DFT results

PBEsol run on CsCl-type RuSi (Pm-3m), (110) surface, 10.4 Å film finished: electron work function = 5.00 eV
optB88-vdW run on 1T-titanium(IV) selenide, 2D sheet, 5-layer stack finished: electron work function = 5.65 eV
RPBE run on metallic silver, (001)-oriented slab, roughly 10 Å in thickness, outermost Ag sites occupied by Au finished: electron work function = 4.77 eV
PBEsol run on anti-rutile dititanium nitride, (001)-oriented surface, slab thickness = 6.0 Å finished: electron work function = 3.20 eV
vdW-DF-cx run on CoCu (P-6m2), (11-20)-oriented surface, slab thickness = 7.5 Å finished: electron work function = 4.32 eV
PBEsol run on La3Sc (Imm2), (100)-oriented surface, slab thickness = 7.2 Å finished: electron work function = 2.85 eV
PBE+D3 run on CSi3 (R3m), (11-20) surface, 5.1 Å film finished: electron work function = 5.02 eV
PW91 run on fluorite-type cobalt disilicide (Fm-3m), (111)-oriented surface, slab thickness = 15.3 Å finished: electron work function = 5.10 eV [observed: CoSi2 (Fm-3m): work function = 4.55 eV (polycrystal)]